SG4 run on Sn5SSe3Te in R3m, rhombohedral, uniaxial strain ε = +1.5% along [0001] finished: lowest optical phonon frequency at Γ (imaginary shown as negative) = 38.66 cm⁻¹
GGA-PBEsol run on In3Al2P4As in Imm2, orthorhombic (remark: doubtful) finished: mean high-frequency relative permittivity = 10.26, Tr(κ_L)/3 at 300 K = 21.02 W m⁻¹ K⁻¹, lattice thermal conductivity (κ_xx + κ_yy + κ_zz)/3 at 300 K with one isotope per element = 21.07 W m⁻¹ K⁻¹, directionally averaged long-wavelength refractive index = 3.204
HSE06 hybrid DFT run on Ag2CdSiSSe3 in Cm, monoclinic (remark: without LO-TO splitting) finished: highest optical phonon frequency at Γ = 480 cm⁻¹
r2SCAN meta-GGA run on LaLuO3 in Pnma, orthorhombic, uniaxial strain ε = +1% along [100] finished: calculated minimum direct band gap = 4.641 eV [lab value: unstrained LaLuO3 (perovskite, Pnma): optical gap 5.6 eV]